Ca8Zn3CoSi8O28 (P-4); r²SCAN+U; C16: -0.2 GPa
SrAlSb2 (C2/c, no. 15); r²SCAN+rVV10; CBM effective mass: 0.36 m_0
SrCa5Mg6 (Cmmm, no. 65); r2SCAN; average Bader charge of Sr: 1.12 e; average Bader charge of Ca: 1.20 e; average Bader charge of Mg: -1.19 e
Ca4RhGe (C2/c, no. 15); r2SCAN; V/N: 28.3 Å³/atom
YVSn (P4/nmm, no. 129); r2SCAN; interband contribution to ε_2 at 3 eV: 13; interband contribution to ε_2 at 5 eV: 6.1
AgCuSe3 (C2/c, no. 15); r2SCAN; Ag 4d electron count per atom (filled states): 9.8; E_F-referenced center of mass of the occupied Ag 4d partial DOS: -4.01 eV; Cu 3d electron count per atom (filled states): 9.7; E_F-referenced center of mass of the occupied Cu 3d partial DOS: -2.57 eV; Se 4p electron count per atom (filled states): 4.4; E_F-referenced center of mass of the occupied Se 4p partial DOS: -3.53 eV
CaLa2Ni (Cmcm, no. 63); r2SCAN; NN La–Ni separation: 2.77 angstrom; NN Ca–Ni separation: 3.02 angstrom
NaAcPdO3 (Immm); r2SCAN; ΔE(VB1–VB2): 0.00 eV
SrTe2O6 (P312, no. 149); r²SCAN shifted to the HSE06 gap; ordinary index n_o at 589 nm (E ⊥ c): 2.20; refractive index at 589 nm for light polarized along c: 2.03
Ta3SI7 (P3m1, no. 156); r²SCAN+rVV10; effective mass of holes in the a–b plane: 5.0 m_0; m_h* (∥ c): 4.8 m_0
NbCuGa2 (P4/mmm, no. 123); r2SCAN; color coordinate L*: 73; a* (CIELAB colour): 0.00; color parameter b*: -1; CIELAB chroma C*: 2
BaCaAu2In2 (P-3m1); r2SCAN; interband contribution to ε_2 at 3 eV: 6.2; interband contribution to ε_2 at 5 eV: 5.7